Simulation summary

the (0001) Mo2GeC surface (P63/mmc) was studied in r²SCAN, where its E_vac − EF equals 5.03 eV.
The (10-13) surface of Mo3ON (P-3m1) was studied in r²SCAN, where its E_vac − EF equals 4.92 eV.